Computed values

compound  system  functional  remark  result
amorphous SiO2 with 4.1 OH per nm²  reaction O-H* + Ru(tmm)(CO)3 → O-Ru(CO)3(tmm·H)* (Ru(tmm)(CO)3 = tricarbonyl(trimethylenemethane)ruthenium) at a full inhibitor layer of pivalic acid (bound by tBuCOOH + OH* → C5H9O2* + H2O; 2.8 per nm²), 1.45 nm² cell, gas at 10 Pa  transition-state theory on r2SCAN+rVV10  not checked against measurements; one patch of a glass that a learned potential made; the slab has a lower form; with estimated vibrations  log10 of the frequency factor for reaction of the adsorbed molecule in s⁻¹ at 250 °C 11.9; log10 of the rate constant from the adsorbed state in s⁻¹ at 250 °C -9.9
clean Ru(0001) surface  reaction [C6H17N2Si]* + HfCl4 → Cl* + [C6H17N2Si]HfCl3* at a full inhibitor layer of bis(dimethylamino)dimethylsilane (bound by SiMe2(NMe2)2 → SiC6H17N2* + ½ H2; 1.9 per nm²), 1.57 nm² surface unit cell, gas-phase pressure of 10 Pa  transition-state theory on r2SCAN+rVV10  not checked against measurements; from a constrained structure, not a true saddle; the constraint may raise the top; with estimated vibrations  log10 of the frequency factor for reaction of the adsorbed molecule in s⁻¹ at 250 °C 13.1; log10 of the rate constant from the adsorbed state in s⁻¹ at 250 °C 2.1
clean W(110) surface  reaction [CH3O3S]* + HfCl4 → Cl* + [CH3O3S]HfCl3* at a full inhibitor layer of methanesulfonic acid (bound by MeSO3H → CH3SO3* + ½ H2; 6.1 per nm²), 1.48 nm² surface unit cell, gas-phase pressure of 10 Pa  transition-state theory on r2SCAN+rVV10  not checked against measurements; with estimated vibrations  log10 of the frequency factor for reaction of the adsorbed molecule in s⁻¹ at 250 °C 13.1; log10 of the rate constant from the adsorbed state in s⁻¹ at 250 °C -12.9
clean Cu(111) surface  reaction AcOH → C2H3O2* + H* (by C-H scission; AcOH = acetic acid), 0.88 nm² surface unit cell, gas-phase pressure of 10 Pa  transition-state theory on r2SCAN+rVV10  this method missed its lab check on sticking probabilities; with estimated vibrations  log10 of the frequency factor for reaction of the adsorbed molecule in s⁻¹ at 250 °C 13.1; log10 of the rate constant from the adsorbed state in s⁻¹ at 250 °C 2.2
clean Mo(110) surface  reaction Hf(NMe2)4 → Hf(NMe2)3* + NMe2* (Hf(NMe2)4 = tetrakis(dimethylamido)hafnium) at a full inhibitor layer of trimethoxy(propyl)silane (bound by Si(nPr)(OMe)3 → SiC5H13O2* + CH2O* + ½ H2; 2.0 per nm²), 1.54 nm² surface unit cell, gas-phase pressure of 10 Pa  transition-state theory on r2SCAN+rVV10  not checked against measurements; an unconfirmed saddle; the inhibitors move aside, over an unknown barrier; with estimated vibrations  log10 of the frequency factor for reaction of the adsorbed molecule in s⁻¹ at 250 °C 9.0; log10 of the rate constant from the adsorbed state in s⁻¹ at 250 °C -3.8
bare (100) face of TiN  reaction [C2H3O2]* + Mo(cht)(CO)3 → [C2H3O2]Mo(cht)(CO)2* + CO (Mo(cht)(CO)3 = tricarbonyl(cycloheptatriene)molybdenum) at a full inhibitor layer of acetic acid (bound by AcOH → C2H3O2* + ½ H2; 5.6 per nm²), less one molecule per cell,, 1.78 nm² surface unit cell, gas-phase pressure of 10 Pa  transition-state theory on r2SCAN+rVV10  not checked against measurements; a spectator ligand has slipped on or left its metal; an unconfirmed saddle; with estimated vibrations  log10 of the frequency factor for reaction of the adsorbed molecule in s⁻¹ at 250 °C 13.1; log10 of the rate constant from the adsorbed state in s⁻¹ at 250 °C -11.8
amorphous Al2O3 with 7.2 OH per nm²  reaction [C6H4N3]* + MoCl5 → Cl* + [C6H4N3]MoCl4 at a full inhibitor layer of benzotriazole (bound by benzotriazole + OH* → C6H4N3* + H2O; 3.6 per nm²), less one molecule per cell,, 1.11 nm² cell, gas at 10 Pa  transition-state theory on r2SCAN+rVV10  not checked against measurements; from a constrained structure, not a true saddle; one patch of a glass that a learned potential made; the slab has a lower form; the true top may be higher; with estimated vibrations  log10 of the frequency factor for reaction of the adsorbed molecule in s⁻¹ at 400 °C 13.2; log10 of the rate constant from the adsorbed state in s⁻¹ at 400 °C 1.0
amorphous Si3N4 with 4.3 NH2 and 4.3 NH per nm²  reaction N-H* + HfCl4 → N-HfCl3* + HCl at a full inhibitor layer of benzotriazole (bound by benzotriazole + NH2* → C6H4N3* + NH3; 3.4 per nm²), less one molecule per cell,, 1.16 nm² cell, gas at 10 Pa  transition-state theory on r2SCAN+rVV10  not checked against measurements; from a constrained structure, not a true saddle; its edge-sharing tetrahedra may be unusually reactive; one patch of a glass that a learned potential made; the slab has a lower form; with estimated vibrations  log10 of the frequency factor for reaction of the adsorbed molecule in s⁻¹ at 250 °C 13.1; log10 of the rate constant from the adsorbed state in s⁻¹ at 250 °C 1.5
OH-terminated amorphous HfO$_{2}$ (6.7 OH nm⁻²)  reaction O-H* + Hf(NEtMe)4 → O-Hf(NEtMe)3* + HNEtMe (Hf(NEtMe)4 = tetrakis(ethylmethylamido)hafnium) at a full inhibitor layer of trimethoxy(propyl)silane (bound by Si(nPr)(OMe)3 + H* → SiC5H13O2* + CH4O; 2.5 per nm²), 1.19 nm² surface unit cell, gas-phase pressure of 10 Pa  transition-state theory on r2SCAN+rVV10  not checked against measurements; from a constrained structure, not a true saddle; one patch of a glass that a learned potential made; with estimated vibrations  log10 of the frequency factor for reaction of the adsorbed molecule in s⁻¹ at 250 °C 9.4; log10 of the rate constant from the adsorbed state in s⁻¹ at 250 °C -25.9